DFT results

| Crystal | Space group | Case | Functional | Remark | Result |
|---|---|---|---|---|---|
| stannite-type copper zinc germanium sulfide | - | Cd-for-Zn substitution, 1/5 substitution | r2SCAN | - | substitution energy 0.37 eV |
| Co3Rh | No. 194 | (0001) slab, 4.1 Å thin film | PBEsol | - | surface energy 2.34 J/m² |
| AlLaPtSi2 | No. 107 | (1 0 0) slab, 10.9 Å thin film | HISS | doubtful: it includes the strain energy of another functional's geometry | surface energy 1.10 J/m² |
| InScTe3 | No. 9 | Lu-for-Sc substitution, 1/6 substitution | PBEsol | doubtful: it includes the strain energy of another functional's geometry | substitution energy -0.11 eV |
| CaSe2Zn | No. 65 | - | HSE06 | - | computed band gap 2.74 eV |
| AgAu | No. 51 | (1 0 0) slab, 11.9 Å thin film | AM05 | - | surface energy 1.09 J/m² |
| Sc4RhGa3 | P4/mmm | (110) surface, 9.3 Å film | r2SCAN | - | work function 3.91 eV |
| BaRuO4F | C2/m | - | r2SCAN | - | largest spin moment on one atom 0.548 μB |
| α-sodium hexafluoroaluminate | - | neutral Na vacancy defect (8-fold site), 40 atoms per supercell | r²SCAN+D3(BJ)-ATM | - | net spin moment of the cell 1 μB; largest spin moment on one atom 0.110 μB |
| Zn4Sn3GeN8 | P1 | - | HSE06 | - | computed band gap 1.72 eV |
| La2PdPt | No. 166 | (11-20) slab, 8.4 Å thin film | PET-MAD-S 1.6 (machine-learned potential) | - | surface energy 1.04 J/m² |
| SrPtAs | P-6m2 | - | HSEsol | - | density of states within about 0.2 eV of the Fermi level 0.389 states/eV per atom; mean Fermi velocity 7.438 10⁵ m/s |
| O4TiW | No. 109 | (1 1 0) slab, 9.5 Å thin film | HSE12 | doubtful: it includes the strain energy of another functional's geometry | surface energy 0.71 J/m² |
| MgLaCuP2 | P3m1 | (11-20) surface, 6.2 Å film | HSE06 | - | ionization potential 4.26 eV |
| AsFeHLiO5 | No. 2 | P-for-O substitution (site 4 of 5), 1/20 substitution | r²SCAN+rVV10 | not the ground state; doubtful: it includes the strain energy of another functional's geometry | substitution energy 4.97 eV |
| ordered Hf0.5Zr0.5S0.25Se1.75 | No. 156 | neutral Hf interstitial, vs. pure elements, 48 atoms/cell | SevenNet-0+D3(BJ) (machine-learned potential) | - | formation energy -1.57 eV |